Simulation summary

| compound | symmetry | case | theory | remark | result |
|---|---|---|---|---|---|
| 4H-silicon carbide | - | chlorine–vacancy complex (Cl_{C}–Va_{C}), polytype: 4H, charge: +2, electron spin: 1/2, sites: quasi-cubic C + quasi-cubic C, symmetry: ~C1 | PBEsol on HSE06 geometries | - | net spin on all the C atoms 0.37 electrons; net spin on all the Cl atoms 0.00 electrons; net spin on all the Si atoms 0.63 electrons |
| α-quartz silica | - | carbon–copper complex (C_{Si}–Cu_{i}), 0 charge state, S = 1/2, symmetry close to C2 | PBEsol on HSE06 geometries | - | net spin on all the C atoms 0.21 electrons; net spin on all the Cu atoms 0.49 electrons; net spin on all the O atoms 0.29 electrons; net spin on all the Si atoms 0.01 electrons |
| cubic diamond (carbon) | - | nitrogen–hydrogen complex (N_{C}–H_{i}), q = +1, S = 1/2, approximately C_3v symmetry | DFT-HSE06 | - | net spin on all the C atoms 0.64 electrons; net spin on all the H atoms 0.13 electrons; net spin on all the N atoms 0.23 electrons |
| monoclinic hafnium oxide | #14 | carbon–fluorine complex (C_{O}–F_{O}), charge state +2, total spin 1/2, O sites with CN = 3 (avg. O–Hf 2.08 Å) and CN = 3 (avg. 2.08 Å), point group ≈ C1 | r2SCAN on HSE06 geometries | - | net spin on all the C atoms 0.72 electrons; net spin on all the F atoms 0.01 electrons; net spin on all the Hf atoms 0.06 electrons; net spin on all the O atoms 0.20 electrons |
| diamond cubic silicon | #227 | gallium–carbon complex (Ga_{Si}–C_{i}), q = 0, S = 1/2, approximately C_2v symmetry | DD-PBE0 on HSE06 geometries | - | net spin on all the C atoms 0.55 electrons; net spin on all the Ga atoms 0.00 electrons; net spin on all the Si atoms 0.45 electrons |
| monoclinic zirconia | - | carbon at an interstitial site, +3 charge state, S = 1/2, symmetry close to C1 | DD-PBE0 on HSE06 geometries | this charge is never the stable one | net spin on all the C atoms 0.58 electrons; net spin on all the O atoms 0.36 electrons; net spin on all the Zr atoms 0.05 electrons |
| β-silicon nitride | #176 | carbon–vacancy complex (C_{Si}–Va_{Si}), 0 charge state, S = 1, near-C1 symmetry | r2SCAN on HSE06 geometries | the ground state is unsure | net spin on all the C atoms 0.00 electrons; net spin on all the N atoms 1.97 electrons; net spin on all the Si atoms 0.03 electrons |
| β-gallium oxide | - | carbon–hydrogen complex (C_{O}–H_{i}), S = 1/2 center of charge 0 and roughly Cs symmetry, on the O site coordinated by 3 Ga at 1.91 Å on average | r2SCAN on HSE06 geometries | this charge is never the stable one | net spin on all the C atoms 0.61 electrons; net spin on all the Ga atoms 0.10 electrons; net spin on all the H atoms 0.05 electrons; net spin on all the O atoms 0.24 electrons |
| cubic magnesium oxide | #225 | carbon-for-oxygen substitution, q = +3, S = 1/2, approximate Cs symmetry | DD-PBE0 on HSE06 geometries | this charge is never the stable one | net spin on all the C atoms 0.63 electrons; net spin on all the Mg atoms 0.10 electrons; net spin on all the O atoms 0.27 electrons |